DFT results

When a 2D form of SnSe is calculated with GGA-PBEsol, the calculated lowest direct bandgap is 0.572 eV.